amorphous InGaZnO4, Ga atom (bonded to 4 O; 3.42 Å from the defect) at an O vacancy holding two H (charge 0; as two H on metals; the missing O was bonded to 2 In, 1 Ga and 1 Zn; nearest metals In at 2.1 Å, Zn at 2.2 Å, Ga at 2.3 Å, In at 2.6 Å and Zn at 3.0 Å) by HSE06 on r2SCAN geometries (remark: such values missed their lab check; a learned potential made the glass) => nuclear quadrupole coupling constant C_Q of ⁷¹Ga 27.2 MHz